Computed values

## α-cristobalite SiO2(101) with 4.9 single silanols per nm², surface O atom (bonded to H and Si, and to Ga of the adsorbate; donating an H bond to O; 0.1 Å below the adsorbate-free surface's top heavy atom) beside the adsorbed product of the step O-GaEt2* → O-GaHEt* + CH2=CH2 (earlier: GaEt3 binds at O-H and loses Et as C2H6), coverage 0.61 per nm²
r²SCAN on r²SCAN+rVV10 geometries results
remark: the product may have lower forms
Bader charge on O in the ground state: -1.46 e
net Bader charge of the core-ionized oxygen atom, core-hole charge included: -0.89 e

## amorphous HfO₂ with 6.7 OH groups/nm², surface O atom (bonded to 2 H and Hf; donating an H bond to Cl, donating an H bond to O; 1.2 Å below the adsorbate-free surface's top heavy atom) beside reacted SiMe2Cl2 (split into C2H6ClSi (on O) and Cl (on Hf)), at a coverage of 0.84/nm²
r²SCAN on r²SCAN+rVV10 geometries results
remark: one small patch, and a learned potential made the glass; other products may be lower
Bader charge on O in the ground state: -1.31 e
net Bader charge of the core-ionized oxygen atom, core-hole charge included: -0.80 e

## m-zirconia, oxygen vacancy next to zirconium-site magnesium, q = -2, 4-fold coordinated O site, host O–Zr bond lengths 2.15–2.27 Å
r2SCAN results
remark: the vacancy's electrons may be shared out unevenly
q_Bader(O) for one atom 3.0 Å from the defect center: -1.32 e
q_Bader(Zr) for one atom 3.0 Å from the defect center: 2.30 e
average Bader charge of 2 O atoms 3.1 Å from the defect center: -1.33 e
q_Bader(O) for one atom 3.2 Å from the defect center: -1.33 e
q_Bader(Zr) for one atom 3.3 Å from the defect center: 2.65 e
q_Bader(O) for one atom 3.4 Å from the defect center: -1.38 e